DFT results

MS-B86bl predicts that a neutral zinc vacancy (V_Zn) in zinc orthotitanate (Zn₂TiO₄) in No. 227 (28-atom cell, chemical potentials of the pure elements) (remark: doubtful: it includes the strain energy of another functional's geometry) has a formation energy E_f of 5.01 eV.

DFT-LDA predicts that a neutral tellurium antisite on the mercury site (Te_Hg) (site 2 of 4) in Hg₆SeTe₅ in No. 3 (24-atom cell, chemical potentials of the pure elements) (remark: doubtful: it includes the strain energy of another functional's geometry) has a formation energy E_f of 1.09 eV.

HSE03 predicts that gold-site silver (Ag_Au) in YAuSi in No. 157 (sublattice concentration 1/9) has a mean density of states in a window of roughly ±0.4 eV centred on EF of 0.152 states/eV per atom.

PET-OMat-S (machine-learned potential) predicts that MnCuPt₈Pd₆ in No. 65 has a bulk modulus K of 186 GPa.

DFT (PBEsol) predicts that a neutral phosphorus antisite on the carbon site (P_C) (site 2 of 2) in Ti₅C₃P₂ in No. 166 (40-atom cell, chemical potentials of the pure elements) has a formation energy E_f of 0.68 eV.

r2SCAN meta-GGA predicts that RbVBr₃(101̄0) surface in No. 194 (12.7 Å thin film) has a surface formation energy of 0.10 J/m².

r2SCAN meta-GGA gives Mo substituting for Ti in D022 TiAl3 in I4/mmm (1 in 9) a mean density of states in a window of roughly ±0.4 eV centred on EF of 0.378 states/eV per atom.

AK13 predicts that RbSrSb in No. 129 (remark: doubtful) has an average electron effective mass of 1.54 m₀.

r2SCAN meta-GGA gives iron-site osmium (Os_Fe) in ScFeSi in No. 129 (sublattice concentration 1/8) a mean density of states in a window of roughly ±0.4 eV centred on EF of 0.676 states/eV per atom.

DFT (PBEsol) predicts that CrMnRh₆ in No. 123 has a net spin moment of 0.43 Bohr magnetons per atom.

PET-OMAD-S (machine-learned potential) predicts that Zn₄P₂Sb₃As₃ in No. 1 has a formation energy from the elements of 0.01 eV per atom.

vdW-DF3-opt1 predicts that a neutral native strontium interstitial (Srᵢ) in SrAu₃Ge in No. 12 (30-atom cell, chemical potentials of the pure elements) (remark: doubtful: it includes the strain energy of another functional's geometry) has a formation energy E_f of -0.20 eV.

HSEsol gives a neutral sulfur antisite on the tungsten site (S_W) in a sheet of WMoS₄ (supercell of 24 atoms) a calculated HOMO-LUMO gap of 0.666 eV.

DFT (PBEsol) gives Mn substituting for Ni in MgNi2P2 in I4/mmm (1 in 10) a mean density of states in a window of roughly ±0.4 eV centred on EF of 0.445 states/eV per atom.

optPBE-vdW gives antimony-site lead (Pb_Sb) in YPd₆Sb in No. 123 (sublattice concentration 1/4) a ΔE_sub of 0.13 eV.

HSEsol gives Fe5GaAl2 in I4/mmm (remark: doubtful: the cells may be in different spin or electronic states, so their differences needn't come from the stated change) a mean density of states in a window of roughly ±0.4 eV centred on EF of 0.369 states/eV per atom, a spin polarization ratio near the Fermi energy of -37.02 % and a maximum spin magnetic moment on a single atom of 2.782 Bohr magnetons.